{"formula": "Pt5SbTe2", "sg": "I4/mmm", "xc": "r²SCAN+D4", "volume per atom [Å³/atom]": 19.7}